Relaxed structures from a DFT study of interstitial Mo at the perfect screw dislocation in Si (Fd-3m)

They can include metastable forms and reference structures, such as a clean host or a free molecule. Learned potentials proposed many of the starting structures, and made any amorphous part.

The defect in the dipole's cell (MoSi576, charge +1), relaxed in r2SCAN:
577
Lattice="20.3435 -18.8596 1.9249 19.8426 18.8596 -1.9245 0 0 15.3992" pbc="T T T"
Si 28.88 9.838 -0.937
Si 13.284 8.957 -0.699
Si 26.646 9.091 -0.724
Si 13.277 6.602 -0.629
Si 15.505 9.759 -0.568
Si 24.408 13.017 -0.578
Si 17.763 5.871 -0.463
Si 24.427 5.932 -0.519
Si 19.972 9.038 -0.497
Si 22.192 9.847 -0.534
Si 15.511 12.114 -0.549
Si 22.187 12.206 -0.489
Si 17.724 12.928 -0.459
Si 19.98 6.68 -0.447
Si 22.224 2.766 -0.28
Si 17.793 3.516 -0.315
Si 17.71 15.284 -0.331
Si 19.918 16.104 -0.305
Si 19.864 18.456 -0.059
Si 26.672 -0.379 0.042
Si 15.745 0.361 -0.022
Si 22.281 0.413 -0.038
Si 39.072 0.387 -0.005
Si 13.577 -0.452 0.052
Si 5.596 0.444 0.075
Si 28.791 0.534 0.3
Si 24.645 -3.509 0.403
Si 13.508 -2.811 0.364
Si 5.481 2.787 0.355
Si 34.521 3.475 0.387
Si 32.301 2.665 0.52
Si 11.32 -3.697 0.646
Si 26.866 -2.706 0.551
Si 7.713 3.508 0.607
Si 11.306 -6.016 0.723
Si 7.706 5.882 0.703
Si 29.147 -6.677 0.838
Si 30.005 6.689 0.867
Si 30.016 9.045 0.934
Si 9.921 6.647 1.049
Si 9.923 9.01 0.968
Si 9.05 -6.667 1.051
Si 31.37 -5.927 1.17
Si 27.756 6.015 1.182
Si 12.161 9.747 1.185
Si 25.537 9.867 1.244
Si 31.374 -3.561 1.259
Si 27.741 3.694 1.273
Si 14.408 5.84 1.343
Si 25.54 12.228 1.3
Si 6.762 -2.66 1.377
Si 12.203 2.676 1.35
Si 16.63 6.638 1.436
Si 23.318 6.711 1.417
Si 16.625 8.994 1.378
Si 23.314 9.07 1.376
Si 18.844 9.803 1.427
Si 14.391 12.881 1.362
Si 4.542 -3.48 1.495
Si 33.596 -2.806 1.5
Si 14.424 3.482 1.494
Si 21.101 5.903 1.488
Si 18.838 12.16 1.465
Si 21.054 12.969 1.458
Si 10.287 -0.547 1.604
Si 18.915 2.733 1.647
Si 25.562 2.797 1.553
Si 21.122 3.546 1.634
Si 21.028 15.324 1.597
Si 33.521 -0.455 1.788
Si 23.349 -0.381 1.937
Si 2.204 0.419 1.897
Si 12.407 0.353 1.886
Si 19.003 0.383 1.925
Si 25.514 0.438 1.879
Si 35.733 0.359 1.898
Si 16.793 -0.431 1.965
Si 6.673 -0.335 2.025
Si 19.148 -16.121 2.171
Si 21.36 -15.305 2.195
Si 21.285 -3.539 2.215
Si 16.837 -2.785 2.194
Si 21.342 -12.95 2.331
Si 19.09 -6.699 2.342
Si 14.624 -3.587 2.294
Si 23.495 -2.724 2.266
Si 35.659 2.703 2.259
Si 4.354 3.576 2.281
Si 16.878 -12.219 2.374
Si 23.56 -12.148 2.407
Si 16.874 -9.86 2.427
Si 23.562 -9.791 2.441
Si 19.095 -9.057 2.384
Si 14.634 -5.943 2.425
Si 21.309 -5.894 2.353
Si 14.655 -13.021 2.468
Si 25.791 -6.632 2.515
Si 10.155 -2.769 2.514
Si 12.412 -9.087 2.629
Si 25.782 -8.986 2.578
Si 12.417 -6.738 2.634
Si 28.043 -3.503 2.584
Si 31.159 3.49 2.562
Si 28.027 -5.869 2.701
Si 8.808 2.868 2.655
Si 31.151 5.855 2.708
Si 28.815 0.567 2.8
Si 8.708 0.562 2.93
Si 28.891 9.839 2.912
Si 7.931 -5.856 3.042
Si 11.055 5.846 3.042
Si 32.513 -6.765 3.096
Si 28.915 2.874 3.094
Si 26.657 9.092 3.144
Si 7.944 -3.488 3.156
Si 30.262 -2.8 3.182
Si 11.057 3.48 3.183
Si 13.28 6.627 3.229
Si 26.655 6.74 3.159
Si 13.276 8.989 3.161
Si 24.441 5.935 3.338
Si 15.504 9.766 3.288
Si 22.187 9.842 3.312
Si 15.501 12.12 3.309
Si 24.405 13.006 3.263
Si 34.736 -3.632 3.394
Si 17.754 5.866 3.386
Si 19.972 6.675 3.399
Si 19.968 9.033 3.351
Si 22.184 12.199 3.358
Si 17.716 12.934 3.397
Si 36.935 -2.795 3.531
Si 3.393 -2.715 3.477
Si 15.564 2.696 3.477
Si 17.778 3.509 3.532
Si 24.461 3.578 3.479
Si 17.693 15.291 3.528
Si 22.254 2.767 3.576
Si 19.903 16.106 3.555
Si 26.797 -0.329 3.747
Si 3.238 -0.375 3.818
Si 36.909 -0.439 3.764
Si 15.611 0.354 3.837
Si 32.524 0.351 3.813
Si 39.103 0.382 3.82
Si 19.827 18.456 3.828
Si 13.384 -0.459 3.934
Si 20.136 -0.399 3.879
Si 5.403 0.44 3.897
Si 22.337 0.419 3.867
Si 30.411 -0.582 4.047
Si 22.488 -16.091 4.096
Si 18.03 -15.345 4.133
Si 17.963 -3.566 4.132
Si 20.176 -2.752 4.115
Si 24.65 -3.484 4.248
Si 13.492 -2.803 4.212
Si 5.465 2.797 4.208
Si 34.521 3.482 4.246
Si 18.005 -12.987 4.278
Si 24.682 -12.93 4.335
Si 20.224 -12.179 4.268
Si 20.221 -9.821 4.311
Si 15.76 -6.723 4.337
Si 22.443 -6.656 4.301
Si 17.979 -5.922 4.263
Si 13.538 -12.239 4.44
Si 15.759 -9.081 4.369
Si 22.443 -9.016 4.353
Si 24.665 -5.848 4.397
Si 26.869 -2.662 4.367
Si 32.303 2.68 4.39
Si 26.905 -12.151 4.507
Si 13.54 -9.885 4.506
Si 26.907 -9.797 4.519
Si 11.259 -3.522 4.46
Si 7.651 3.684 4.495
Si 11.267 -5.897 4.558
Si 7.664 6.002 4.569
Si 29.146 -6.691 4.69
Si 30.027 6.655 4.704
Si 29.136 -9.049 4.764
Si 9.925 9.02 4.819
Si 30.023 9.021 4.773
Si 9.05 -6.658 4.907
Si 9.917 6.663 4.895
Si 31.399 -6.034 5.003
Si 27.801 5.916 5.028
Si 31.412 -3.718 5.065
Si 27.818 3.557 5.118
Si 12.154 9.77 5.062
Si 25.527 9.881 5.09
Si 6.77 -2.688 5.197
Si 12.211 2.647 5.228
Si 14.406 5.828 5.192
Si 16.625 8.993 5.23
Si 23.31 9.072 5.223
Si 25.528 12.234 5.153
Si 14.383 12.887 5.229
Si 4.549 -3.497 5.334
Si 33.619 -2.879 5.308
Si 14.431 3.465 5.349
Si 21.096 5.907 5.333
Si 16.629 6.634 5.288
Si 23.311 6.715 5.26
Si 18.846 9.801 5.276
Si 18.842 12.16 5.312
Si 21.061 12.972 5.306
Si 25.606 2.794 5.399
Si 21.039 15.329 5.442
Si 8.69 0.533 5.452
Si 18.911 2.736 5.489
Si 21.122 3.551 5.472
Si 33.729 -0.547 5.577
Si 6.569 -0.366 5.73
Si 35.851 0.348 5.734
Si 18.982 0.384 5.74
Si 25.801 0.459 5.743
Si 16.79 -0.434 5.762
Si 23.547 -0.358 5.799
Si 2.19 0.415 5.804
Si 12.302 0.323 5.879
Si 19.162 -16.128 6.021
Si 21.371 -15.314 6.045
Si 16.831 -2.785 6.031
Si 14.619 -3.592 6.138
Si 21.312 -3.521 6.07
Si 23.533 -2.704 6.127
Si 35.663 2.686 6.106
Si 4.349 3.574 6.14
Si 21.348 -12.958 6.182
Si 16.881 -12.213 6.228
Si 19.102 -9.048 6.237
Si 19.102 -6.689 6.196
Si 21.324 -5.879 6.206
Si 14.661 -13.018 6.327
Si 23.567 -12.154 6.259
Si 16.88 -9.853 6.279
Si 23.563 -9.797 6.291
Si 14.634 -5.947 6.265
Si 12.409 -9.084 6.449
Si 25.789 -9.016 6.423
Si 12.41 -6.727 6.435
Si 25.789 -6.653 6.358
Si 28.016 -3.501 6.405
Si 8.817 2.755 6.361
Si 31.158 3.48 6.441
Si 28.01 -5.868 6.543
Si 10.164 -2.88 6.505
Si 30.383 -0.581 6.508
Si 31.156 5.847 6.567
Si 28.884 9.834 6.74
Si 10.267 -0.575 6.782
Si 7.914 -5.85 6.893
Si 30.258 -2.87 6.895
Si 11.038 5.842 6.884
Si 32.498 -6.735 6.993
Si 7.914 -3.487 7.031
Si 28.944 2.816 7.034
Si 11.026 3.475 7.006
Si 26.649 6.736 6.96
Si 13.281 8.961 7.003
Si 26.653 9.084 6.969
Si 13.275 6.605 7.072
Si 15.502 9.763 7.14
Si 24.41 13.014 7.123
Si 17.763 5.873 7.237
Si 24.436 5.935 7.171
Si 19.972 9.039 7.203
Si 22.192 9.846 7.164
Si 15.504 12.12 7.163
Si 22.188 12.205 7.21
Si 17.72 12.927 7.244
Si 34.711 -3.626 7.259
Si 3.412 -2.717 7.319
Si 15.582 2.703 7.334
Si 24.458 3.581 7.307
Si 19.98 6.681 7.251
Si 36.911 -2.795 7.397
Si 32.446 0.224 7.375
Si 22.248 2.769 7.411
Si 17.792 3.519 7.383
Si 17.701 15.283 7.37
Si 19.91 16.103 7.398
Si 22.315 0.415 7.646
Si 19.848 18.455 7.645
Si 13.573 -0.452 7.75
Si 3.37 -0.374 7.676
Si 20.103 -0.401 7.691
Si 36.85 -0.444 7.675
Si 15.74 0.362 7.675
Si 39.043 0.379 7.706
Si 26.903 -0.287 7.806
Si 5.594 0.444 7.778
Si 22.479 -16.092 7.962
Si 18.029 -15.349 7.98
Si 17.952 -3.562 7.976
Si 20.165 -2.752 7.955
Si 29.098 0.675 8
Si 18.006 -12.992 8.127
Si 20.224 -12.18 8.115
Si 17.971 -5.919 8.11
Si 24.688 -3.473 8.103
Si 13.506 -2.81 8.062
Si 5.481 2.788 8.057
Si 34.465 3.41 8.082
Si 24.683 -12.931 8.195
Si 20.224 -9.821 8.159
Si 15.755 -9.078 8.219
Si 22.447 -9.012 8.201
Si 15.751 -6.721 8.187
Si 22.453 -6.65 8.152
Si 24.679 -5.842 8.245
Si 32.29 2.434 8.153
Si 13.531 -12.221 8.29
Si 11.32 -3.698 8.345
Si 26.919 -2.652 8.253
Si 7.713 3.509 8.307
Si 26.899 -12.132 8.405
Si 13.529 -9.859 8.353
Si 26.904 -9.782 8.396
Si 11.307 -6.016 8.42
Si 7.706 5.883 8.403
Si 29.139 -6.676 8.534
Si 29.987 6.703 8.518
Si 29.139 -9.039 8.616
Si 30.011 9.056 8.617
Si 9.051 -6.671 8.741
Si 9.921 6.65 8.749
Si 9.923 9.014 8.667
Si 31.349 -5.903 8.869
Si 27.765 3.686 8.934
Si 27.749 6.008 8.876
Si 12.158 9.759 8.883
Si 25.542 9.857 8.94
Si 31.331 -3.525 8.956
Si 12.202 2.676 9.049
Si 14.408 5.84 9.042
Si 25.543 12.221 8.999
Si 6.762 -2.659 9.075
Si 16.63 6.64 9.137
Si 23.321 6.711 9.108
Si 16.625 8.997 9.081
Si 23.316 9.069 9.072
Si 18.845 9.802 9.126
Si 14.379 12.904 9.073
Si 4.544 -3.482 9.195
Si 33.575 -2.854 9.176
Si 25.575 2.814 9.243
Si 14.424 3.482 9.193
Si 21.104 5.904 9.182
Si 18.838 12.159 9.164
Si 21.055 12.967 9.157
Si 10.287 -0.547 9.303
Si 18.919 2.733 9.34
Si 21.13 3.546 9.32
Si 21.029 15.322 9.294
Si 33.426 -0.529 9.416
Si 25.548 0.454 9.544
Si 23.376 -0.377 9.621
Si 35.647 0.346 9.599
Si 2.194 0.417 9.6
Si 12.407 0.353 9.585
Si 18.999 0.383 9.608
Si 16.79 -0.432 9.656
Si 6.676 -0.335 9.724
Si 19.14 -16.128 9.88
Si 21.353 -15.31 9.901
Si 21.29 -3.538 9.911
Si 16.837 -2.785 9.889
Si 21.339 -12.954 10.034
Si 19.09 -6.704 10.04
Si 14.623 -3.587 9.992
Si 23.504 -2.722 9.958
Si 35.616 2.689 9.961
Si 4.354 3.576 9.982
Si 16.859 -12.243 10.075
Si 23.558 -12.149 10.108
Si 16.866 -9.876 10.126
Si 23.563 -9.79 10.141
Si 19.09 -9.065 10.084
Si 14.633 -5.942 10.122
Si 21.31 -5.895 10.051
Mo 30.863 1.338 10.101
Si 14.633 -13.069 10.16
Si 25.794 -6.627 10.215
Si 10.155 -2.77 10.212
Si 12.411 -9.086 10.323
Si 25.783 -8.984 10.278
Si 12.417 -6.737 10.332
Si 28.04 -3.496 10.283
Si 28.031 -5.866 10.404
Si 8.81 2.869 10.354
Si 31.112 5.996 10.41
Si 31.004 3.689 10.483
Si 8.711 0.563 10.629
Si 28.885 9.841 10.605
Si 7.932 -5.859 10.735
Si 11.056 5.847 10.741
Si 32.504 -6.748 10.791
Si 26.656 9.083 10.847
Si 7.945 -3.491 10.852
Si 30.242 -2.772 10.926
Si 28.716 0.555 10.865
Si 28.808 2.941 10.888
Si 11.059 3.481 10.883
Si 13.282 6.629 10.926
Si 26.653 6.726 10.862
Si 13.277 8.991 10.855
Si 24.433 5.939 11.035
Si 19.97 9.032 11.049
Si 15.502 9.775 10.989
Si 22.19 9.839 11.011
Si 15.498 12.133 11.011
Si 24.407 13.004 10.961
Si 34.712 -3.599 11.109
Si 17.757 5.863 11.083
Si 19.975 6.674 11.097
Si 22.187 12.197 11.056
Si 17.716 12.936 11.094
Si 36.922 -2.793 11.232
Si 3.394 -2.716 11.175
Si 15.565 2.695 11.174
Si 17.782 3.507 11.227
Si 24.455 3.584 11.169
Si 17.695 15.294 11.222
Si 22.247 2.769 11.268
Si 19.905 16.106 11.25
Si 3.241 -0.375 11.514
Si 26.67 -0.387 11.483
Si 36.863 -0.439 11.457
Si 32.52 0.281 11.523
Si 15.612 0.353 11.532
Si 22.31 0.417 11.533
Si 39.071 0.381 11.518
Si 19.83 18.457 11.514
Si 13.385 -0.459 11.632
Si 20.117 -0.403 11.559
Si 5.406 0.439 11.594
Si 22.487 -16.093 11.798
Si 18 -15.36 11.838
Si 17.958 -3.569 11.828
Si 20.17 -2.756 11.807
Si 24.629 -3.501 11.949
Si 13.492 -2.803 11.911
Si 5.468 2.797 11.907
Si 34.45 3.458 11.94
Si 17.99 -13.001 11.978
Si 24.682 -12.93 12.034
Si 20.212 -12.189 11.967
Si 20.213 -9.83 12.01
Si 15.756 -6.726 12.034
Si 22.434 -6.665 12.001
Si 17.975 -5.926 11.959
Si 30.369 -0.622 11.997
Si 13.542 -12.239 12.131
Si 15.755 -9.085 12.066
Si 22.436 -9.024 12.052
Si 24.657 -5.862 12.098
Si 26.852 -2.707 12.08
Si 26.906 -12.15 12.206
Si 13.534 -9.882 12.204
Si 26.909 -9.795 12.219
Si 11.259 -3.522 12.159
Si 32.202 2.675 12.174
Si 7.654 3.685 12.193
Si 11.265 -5.897 12.257
Si 7.666 6.003 12.268
Si 29.15 -6.688 12.39
Si 29.989 6.696 12.432
Si 29.139 -9.046 12.465
Si 9.929 9.021 12.519
Si 30.003 9.051 12.485
Si 9.047 -6.657 12.604
Si 9.919 6.664 12.594
Si 31.403 -6.025 12.708
Si 31.419 -3.703 12.78
Si 27.776 5.904 12.754
Si 12.161 9.766 12.758
Si 25.526 9.881 12.79
Si 6.773 -2.691 12.895
Si 12.213 2.647 12.927
Si 27.746 3.529 12.919
Si 14.408 5.827 12.889
Si 16.628 8.99 12.924
Si 23.309 9.072 12.925
Si 25.528 12.234 12.853
Si 14.384 12.913 12.93
Si 4.551 -3.499 13.031
Si 33.603 -2.814 13.038
Si 14.433 3.464 13.047
Si 21.095 5.906 13.033
Si 16.631 6.631 12.985
Si 23.31 6.714 12.963
Si 18.848 9.801 12.973
Si 18.845 12.16 13.008
Si 21.063 12.971 13.003
Si 8.692 0.533 13.15
Si 25.536 2.784 13.118
Si 21.042 15.329 13.138
Si 18.909 2.734 13.186
Si 21.118 3.55 13.17
Si 6.572 -0.368 13.428
Si 33.694 -0.447 13.381
Si 18.979 0.381 13.434
Si 25.649 0.44 13.428
Si 16.788 -0.435 13.46
Si 23.439 -0.381 13.484
Si 2.193 0.416 13.495
Si 35.853 0.369 13.451
Si 12.306 0.323 13.58
Si 19.151 -16.128 13.719
Si 21.365 -15.317 13.743
Si 16.829 -2.787 13.729
Si 14.617 -3.593 13.836
Si 21.287 -3.536 13.768
Si 23.501 -2.725 13.824
Si 35.65 2.705 13.792
Si 4.352 3.574 13.837
Si 21.345 -12.96 13.879
Si 16.861 -12.228 13.925
Si 19.09 -9.06 13.935
Si 19.089 -6.7 13.895
Si 21.309 -5.894 13.905
Si 14.633 -13.037 14.028
Si 23.565 -12.157 13.957
Si 16.866 -9.865 13.978
Si 23.562 -9.8 13.99
Si 14.632 -5.949 13.964
Si 25.789 -9.018 14.122
Si 12.406 -6.727 14.135
Si 25.786 -6.656 14.06
Si 28.016 -3.507 14.119
Si 8.819 2.754 14.06
Si 12.402 -9.086 14.151
Si 28.013 -5.875 14.247
Si 10.165 -2.88 14.206
Si 31.079 3.507 14.17
Si 31.118 5.871 14.28
Si 30.424 -0.586 14.444
Si 10.269 -0.575 14.482
Si 7.915 -5.854 14.596
Si 30.271 -2.902 14.634
Si 11.039 5.841 14.583
Si 32.509 -6.74 14.688
Si 7.915 -3.49 14.732
Si 11.027 3.474 14.705
Si 26.637 6.743 14.678
Si 28.896 2.76 14.816
Si 34.716 -3.587 14.971
Si 3.415 -2.716 15.015
Si 15.583 2.703 15.034
Si 24.428 3.576 15.033
Si 36.926 -2.786 15.093
Si 32.446 0.349 15.261
Si 3.373 -0.373 15.369
Si 20.08 -0.406 15.398
Si 36.889 -0.436 15.368
Si 22.482 -16.09 15.656
Si 18.023 -15.34 15.674
Si 17.945 -3.566 15.677
Si 20.156 -2.757 15.658
Si 18.004 -12.986 15.822
Si 20.223 -12.181 15.811
Si 17.965 -5.924 15.81
Si 24.684 -12.93 15.893
Si 20.219 -9.825 15.857
Si 15.747 -9.084 15.918
Si 22.44 -9.022 15.899
Si 15.745 -6.725 15.887
Si 22.437 -6.665 15.851
Si 24.66 -5.867 15.945
Si 13.513 -12.231 15.994
Si 26.9 -12.132 16.104
Si 13.519 -9.865 16.054
Si 26.906 -9.782 16.096
Si 29.142 -9.041 16.316
